We ran a collision-limit estimate on r2SCAN-D4//PBE0-D3(BJ) on the gas-phase reaction [InMe2I]2 → 2 InMe2I (remark: not checked against measurements) and found that its log10 of an upper bound on the high-pressure rate constant in s⁻¹ at 200 °C is 6.5, its log10 of an upper bound on the high-pressure rate constant in s⁻¹ at 300 °C is 8.7 and its log10 of an upper bound on the high-pressure rate constant in s⁻¹ at 400 °C is 10.3.
We ran RPBE//rev-vdW-DF2 on *CH2CNHC → *CH2CNC + *H over Rh(111) (remark: not checked against measurements) and found that its energy change of the surface reaction, each species adsorbed on its own is -0.02 eV.
When the Ru + Ag system (two neutral atoms in free space) (lowest-lying state found, measured from the free-atom dissociation limit) is calculated with scalar-relativistic PBE0 (remark: not checked against measurements), the interatomic potential at 0.8 Å is 565.5 eV, the interatomic potential at 0.9 Å is 336.7 eV, the interatomic potential at 1 Å is 207.7 eV, the interatomic potential at 1.1 Å is 131.9 eV, the interatomic potential at 1.2 Å is 85.29 eV and the interatomic potential at 1.3 Å is 55.31 eV.
When the Σ11 (113) symmetrical tilt grain boundary with a [1-10] tilt axis in body-centered cubic niobium is calculated with RPBE (remark: the same calculation in r2SCAN missed its lab check), the E_GB is 1.078 J/m^2.